DFT results

| crystal | symmetry | system | functional | remark | result |
|---|---|---|---|---|---|
| gas-phase dissociation InEtCl → InCl + C2H5 | - | - | PBE0-D3(BJ)//ωB97X-D3(BJ) | not checked against measurements | bond dissociation energy at 0 K 0.46 eV |
| otherwise Cl-terminated Si(001)-(2×1) | - | reaction Cl* + H* → HCl(g) (recombinative desorption) at the two atoms of one dimer (Si-Cl and Si-H), 2.36 nm² simulation cell | rev-vdW-DF2//r²SCAN+rVV10 | not checked against measurements | reaction energy (to the separated products) 2.78 eV; reaction energy (to the adsorbed products, before desorption) 2.21 eV; desorption energy of the gaseous product 0.57 eV |
| otherwise clean Si(001)-2×1, with its top two layers of Ge | - | reaction H* + H* → H2(g) (recombinative desorption) at the two atoms of one dimer (Ge-H and Ge-H), 2.36 nm² cell | rev-vdW-DF2//r²SCAN+rVV10 | r2SCAN+rVV10 missed its lab check on barriers; a higher saddle may lie on the way; other bonds change too; the surface rearranged as it relaxed | activation barrier 1.72 eV; reverse barrier (from the adsorbed products) 0.98 eV |
| the gas-phase reaction Zn(OEt)2 → ZnH(OEt) + MeCHO | - | - | CCSD(T)//PBE0-D3(BJ) | not checked against measurements | reaction enthalpy at 298 K 87.0 kJ/mol |
| the gas-phase dissociative ionization e⁻ + SiHClBr2 → SiHClBr + Br⁺ + 2 e⁻ | - | - | B2GP-PLYP-D3(BJ)//ωB97X-D3(BJ) | not checked against measurements | thermochemical threshold energy at 0 K 15.54 eV |
| bare W(110) | - | reaction Mo(NtBu)2(NMe2)2 → Mo(NtBu)(NMe2)2* + NtBu* (Mo(NtBu)2(NMe2)2 = bis(tert-butylimido)bis(dimethylamido)molybdenum) at a full inhibitor layer of trimethoxy(propyl)silane (bound by Si(nPr)(OMe)3 → SiC5H13O2* + CH2O* + ½ H2; 2.0 per nm²), less one molecule per cell,, 1.48 nm² cell | r²SCAN+rVV10 | not checked against measurements; the reference layer relaxed to a lower form | reaction energy (from the separated reactants to the adsorbed products) -1.56 eV |
| Pt(111) (clean surface) | - | reaction MoO2Cl2 → MoO2Cl* + Cl* at a full inhibitor layer of butanethiol (bound by BuSH → C4H9S* + ½ H2; 5.4 per nm²), 1.67 nm² periodic slab model | r²SCAN+rVV10 | not checked against measurements; from a constrained structure, not a true saddle; the top may be a constrained point on the way into the layer | transition-state energy (relative to the separated reactants) 0.89 eV; shift of the transition-state energy by the inhibitor (inhibited less uninhibited surface, each at its best site) 2.48 eV |
| amorphous InGaZnO4 of low density (5.53 g/cm³) | - | O atom (bonded to 1 Ga and 2 Zn; 3.08 Å from the defect) at an O vacancy (charge +2; the missing O was bonded to 1 In and 2 Ga; nearest metals In at 2.1 Å, Ga at 2.6 Å, Ga at 2.6 Å, In at 3.3 Å and Zn at 3.4 Å) | LAK on r²SCAN geometries | such values missed their lab check; a learned potential made the glass | quadrupole coupling C_Q of ¹⁷O 5.18 MHz |
| elementary step cyclo[C(C)CHCHCHCH]* → cyclo[C(C)CCHCHCH]* + H* on the Ir(211) surface | - | - | r²SCAN+rVV10//rev-vdW-DF2 | the same calculation in rev-vdW-DF2 missed its lab check | activation barrier from the adsorbed reactant 0.75 eV |
| wurtzite AlN containing 25 at.% scandium relative to total cations | - | (0001) film, equibiaxial strain -1%, one SQS realization (Al36Sc12N48), single polarization domain | r²SCAN+rVV10 | not checked against measurements | piezoelectric constant e33 1.95 C/m²; piezoelectric constant e31 -0.75 C/m²; piezoelectric constant e15 -0.34 C/m²; piezoelectric constant e31,f of a clamped film -1.69 C/m² |
| the gas-phase dissociative ionization e⁻ + SiF(NMe2)3 → Si(NMe2)3 + F⁺ + 2 e⁻ | - | - | r²SCAN-D4//ωB97X-D3(BJ) | not checked against measurements | thermochemical threshold energy at 0 K 24.34 eV |
| the reaction Mo(N(CH3)2)4* → Mo(CH3NCH2)(N(CH3)2)3* + H* on Mo(110) precovered with 9.1 C per nm² | - | 1.75 nm² cell | harmonic transition-state theory on rev-vdW-DF2 | this method missed its lab check on clean surfaces' barriers; the layer has a lower arrangement that the search missed; the surface itself rearranges; counts from the reactant's rearranged layer; may include a further rebuilding of the surface | log10 of the reaction probability per collision from the gas (300 °C, if the layer doesn't block it) 0.0 |
| cubic BAs | F-43m, no. 216 | intrinsic-type stacking fault on the (111) plane, spacing between periodic images d = 47 Å | HSE06 on r²SCAN geometries | a shift away from the gap comes only from the repetition | calculated band gap narrowing 0.016 eV; valence band edge relative to the perfect crystal's 0.047 eV; conduction band edge relative to the perfect crystal's 0.031 eV |
| TaCl5 adsorbate on a clean TiSi2(001) substrate (C54 phase) | - | molecularly adsorbed at 0.64 per nm² | r²SCAN+rVV10 | not checked against measurements; the thin slab distorts; the surface is metastable, as it has a lower form; at best metastable, as a reacted form is lower in r2SCAN+rVV10 | adsorption energy (negative if bound) -5.10 eV |
| gas-phase electron-impact dissociative ionization e + PO2H → P(O)H⁺ + O + 2e | - | - | PBE0-D3(BJ)//ωB97X-D3(BJ) | not checked against measurements | thermochemical threshold energy at 0 K 15.98 eV |
| amorphous 1:2:1 indium-gallium-zinc oxide | - | O atom (bonded to 2 In, 1 Ga and 1 Zn; 2.72 Å from the defect) at an O vacancy holding one H (charge -1; as H on metal; the missing O was bonded to 3 In and 1 Ga; nearest metals Ga at 2.3 Å, In at 2.3 Å, In at 2.4 Å, In at 2.5 Å and Zn at 3.1 Å) | r²SCAN | such values missed their lab check; a learned potential made the glass; it may ionize in a larger cell; metals trap two of the electrons, and in HSE06 such forms are almost never as stable as charge +1; includes a lasting rearrangement of the glass | quadrupole coupling C_Q of ¹⁷O 1.76 MHz; field-gradient asymmetry η 0.58 |